Crystal; System; Method; Remark; Passivation reaction energy (negative if exothermic) exchanging atoms with black P and Si (Fermi level at mid-gap of Si0.5Ge0.5) [eV]
Si dangling bond (backed by one Ge, one O and one Si) with P in place of the Si near the interface of SiO2 on Si0.5Ge0.5(001) strained to Si; within Si₀.₅Ge₀.₅, 0.7 Å from interface no. 2; HISS; "one site in one model; not checked against measurements"; -0.17